DFT results

AlP (F-43m) with Te on 1.56% of the P sites (3.8×10²⁰ cm⁻³) (periodic array of neutral dopants, at the undoped r2SCAN lattice, site symmetry -43m) was studied in DFT (r2SCAN) (remark: not checked against measurements), where its mean nearest-neighbor distance of Te equals 2.653 Å, its displacement of Te from the lattice site equals 0.00 Å and its mean nearest-neighbor distance of the replaced atom in the undoped host equals 2.372 Å.